Calculated properties

Crystal & Symmetry & System & Method & Remark & avg. transverse strain ε$_T$ [%] \\
\hline
1T-tantalum disulphide & - & +0.5% uniaxial strain along [1-100] & PBE+D3(BJ) & - & -0.080 \\
GeSi5 & P3m1 & +1% uniaxial strain along [0001] & GGA-PBE & - & -0.154 \\
27R-carborundum & #160 & -0.8% uniaxial strain along [1-100] & GGA-PBEsol & - & 0.123 \\
ordered Mg$_{0.5}$Zn$_{0.5}$O & #156 & -1.5% uniaxial strain along [0001] & GGA-PBEsol & - & 0.486 \\
ordered Ga$_{0.6}$Al$_{0.4}$N & #119 & +1.5% uniaxial strain along [001] & GGA-PBE & - & -0.502 \\
ZrHfGe$_2$O$_8$ & #82 & -4.5% uniaxial strain along [001] & GGA-PBEsol & - & 1.157 \\
AlCoCu$_2$ & #164 & -0.75% uniaxial strain along [0001] & GGA-PBE & - & 0.173 \\
InGa$_2$N$_3$ & #146 & +0.8% uniaxial strain along [0001] & r²SCAN & - & -0.181 \\
Ga$_6$InSb$_7$ & #160 & -2% uniaxial strain along [11-20] & GGA-PBE & - & 0.477 \\
Bi$_2$FeAlO$_6$ & R3, rhombohedral & uniaxial strain ε = +1% along [0001] & GGA-PBE & - & -0.108 \\
Ge$_2$BiSbS$_5$ & #160 & +1.5% uniaxial strain along [1-100] & rev-vdW-DF2 & - & -0.504 \\
CoFeMn & #107 & -2% uniaxial strain along [110] & GGA-PBEsol & doubtful & 0.770 \\
HfNbO4 & P-4m2 & ε_[001] = +1.2%, uniaxial & GGA-PBEsol & - & -0.125 \\
SnCdMgGeO$_6$ & #146 & -1% uniaxial strain along [1-100] & GGA-PBEsol & - & 0.318 \\
ordered Hf$_{0.375}$Zr$_{0.625}$N & #187 & -0.75% uniaxial strain along [0001] & r²SCAN & - & 0.134 \\
Ru2PtAgAl & I4mm & +4.5% uniaxial strain along [110] & GGA-PBEsol & - & -1.501 \\
Ga$_2$AsBi & #156 & -1% uniaxial strain along [1-100] & GGA-PBE & - & 0.257 \\
TiZr$_2$HfO$_8$ & #111 & +1.5% uniaxial strain along [001] & GGA-PBEsol & - & -0.403 \\
TaHf$_3$Se$_7$Te & #156 & +3% uniaxial strain along [0001] & rVV10 & - & -0.268 \\
tetragonal lithium indate & - & -2% uniaxial strain along [001] & GGA-PBEsol & - & 0.443 \\
copper(II) sulphide & #131 & +1.5% uniaxial strain along [110] & r²SCAN & - & -0.759 \\
ordered In$_{0.5}$Ga$_{0.5}$P & #156 & -0.8% uniaxial strain along [0001] & DFT-LDA & - & 0.173 \\
ordered Ga$_{0.5}$Al$_{0.5}$N & #156 & +2% uniaxial strain along [0001] & GGA-PBEsol & - & -0.366 \\
AlSc$_2$N$_3$ & #164 & -0.8% uniaxial strain along [0001] & GGA-PBEsol & - & 0.141 \\